First-principles data

[HSE06] La3 Lu1 O6 (Pm), V(O)^{0} defect (site 2 of 6), 30-atom cell: computed widest band gap in the vicinity of the Fermi level = 3.615 eV, computed energy gap between occupied and unoccupied states = 1.006 eV